{"compound": "YCuSnSe3", "space_group": "Cmcm", "method": "DFT (r2SCAN)", "energy offset between the first and second valence bands [eV]": 0.00}
{"compound": "C24H28N4O4", "space_group": "No. 2", "method": "r2SCAN + SOC", "SOC-induced valence-band spin splitting [meV]": 0.00, "k-linear spin-splitting coefficient of the valence band [eV Å]": 0.00, "magnitude of the conduction-band spin splitting [meV]": 0.00, "conduction band spin splitting parameter αc [eV Å]": 0.00}